Compound; Symmetry; Functional; Result
Ba4Fe2S4I5; I4/m; r2SCAN+rVV10; "EFG tensor eigenvalue V_zz for Ba -3.86 ×10²¹ V/m²; η_Q(Ba) 0.55; magnitude of C_Q(Ba) 22.0 MHz; highest pure quadrupole resonance frequency of barium 11.6 MHz; EFG tensor eigenvalue V_zz for Fe 7.65 ×10²¹ V/m²; η_Q(Fe) 0.54"
SrCaPtAu; Amm2, no. 38; r²SCAN; "optical absorption per unit volume of a small spherical particle in water between 400 and 700 nm 18 μm²/μm³; optical absorption per unit volume of a small spherical particle in water between 700 and 1350 nm 10 μm²/μm³"
Ti2PtCuGa2; P-6m2, no. 187; r²SCAN; "magnetic moment on the titanium atom 0.63 μ_B; magnetic moment on the platinum atom 0.04 μ_B; magnetic moment on the copper atom 0.05 μ_B"
Y6As2PSe3; C2/m; r²SCAN; "mean Bader charge on yttrium atoms 1.78 e; mean Bader charge on arsenic atoms -1.97 e; mean Bader charge on phosphorus atoms -2.11 e; mean Bader charge on selenium atoms -1.53 e"